Simulation summary

* Sn7BeLa14Ca6O42 (P1, triclinic): HSE formation energy from the elements -2.88 eV atom⁻¹
* W6Y3Sr4Ba2N18 (C2/m, monoclinic): r²SCAN net spin moment 0.00 μB per atom
* SnKSiP2 (C2/m, monoclinic): r2SCAN+rVV10 atomic volume 27.3 Å3/atom
* W5Ge3 (I4/mcm, tetragonal): r²SCAN net spin moment 0.00 μB per atom
* Na2SnGeP2 (Pm), (010) surface: r2SCAN+rVV10 E_vac − E_VBM 3.92 eV
* ThSiC2 (Cmce): r²SCAN formation energy from the elements -0.21 eV atom⁻¹
* MoBi2O6 (P21, monoclinic): r2SCAN+rVV10 ρ 7.59 g/cm³, energy above the lowest-energy combination of other phases 47 meV/atom, cohesive energy per atom 4.86 eV atom⁻¹ [measured: MoBi2O6 (γ, Pca21): density 8.25 g/cm³ (X-ray density, X-ray diffraction)]
* Al2GaN3 (P61, hexagonal): r²SCAN net spin moment 0.00 μB per atom
* CsYSc4Zr2N8 (P63/mmc): r²SCAN atomic volume 13.3 Å3/atom
* Cd2GeSiP4 (I-4, tetragonal), sodium atom occupying a cadmium lattice site (Na_Cd): r2SCAN, against HSE06's band edges defect donor level below the conduction band edge 1.75 eV, depth of the deepest CTL from the closest band edge 0.33 eV, dopant acceptor ionization energy E_A − E_V 0.33 eV
* W3Cl2F14 (P-1): r2SCAN+rVV10 atomic volume 16.6 Å3/atom
* Au2Pt3Ni2 (I4/mmm, tetragonal): r²SCAN ρ 17.71 g/cm³, energy above the lowest-energy combination of other phases 30 meV/atom, cohesive energy per atom 4.80 eV atom⁻¹, Fermi-level density of states 0.78 per eV per atom